First-principles data

According to DFT-r2SCAN, NaLiTeO4 (I-4) (uniaxial strain ε = +0.8% along [110]) has a strain energy of 0.068 meV/atom and a stress along the uniaxial loading direction (positive for tension) of 0.171 GPa.
At the DFT-PBEsol level, MgCd2ZnSSe3 (Pm) shows an E_form of -0.75 eV per atom.
At the DFT-HSE06 level, InAl3P3Sb (Pmm2) (-1.5% biaxial strain in the (001) plane) shows a calculated min. direct gap of 1.560 eV, a strain energy of 3.918 meV/atom and an average in-plane normal stress (+ tensile, − compressive) of -1.788 GPa.
At the MS0 level, Ca6Te2S3Se (C2) shows a hole effective mass (harmonic mean over directions) of 0.502 m0.
At the DFT-HSE06 level, A15 V3Ga (Pm-3n) (on the lattice of V3Al) shows a calculated E_g of 0.00 eV. Experimentally, unstrained V3Ga (β, Cr3Si type, Pm-3n) has a band gap of 0 eV (a metal, no gap).
At the DFT-r2SCAN level, CaGe (Cmcm) (+3% biaxial strain in the (001) plane) shows a minimum optical phonon frequency ω_min at the Γ point (imaginary modes negative) of 76.26 cm⁻¹.
At the DFT-r2SCAN level, CaAu2Al (R-3m) shows a density of states within about 0.2 eV of the Fermi energy of 0.423 states/eV per atom, a mean Fermi speed of 8.375 10⁵ m/s, a free-carrier plasma energy averaged over all directions of 6.760 eV, an intraband plasma frequency ω_p (E ∥ ab) of 7.806 eV, a c-axis Drude plasma frequency of 3.900 eV and an orientation-averaged ρλ product of 10.75 10⁻¹⁶ Ω m².
At the DFT-PBEsol level, ZrTi2Ru (P4/mmm) shows a minimum optical phonon frequency ω_min at the Γ point (imaginary modes negative) of 141.5 cm⁻¹, an ab-plane electron-phonon resistivity at 300 K of 19.43 uOhm cm, a phonon contribution to the c-axis resistivity at 300 K of 33.89 uOhm cm, an EPC constant λ of 0.436 and an electronic mean free path ℓ at 300 K of 4.460 nm.